Calculated properties

Calculations on a (010)-oriented surface of orthorhombic In3Rh2Ir in Cmmm (slab thickness = 19.7 Å) with HSE12s yield a calculated band gap of 0.00 eV.

Calculations on the (10-11) surface of VMo6 in R-3m (11.2 Å film) with GGA-PBEsol yield a surface energy of 3.45 J/m².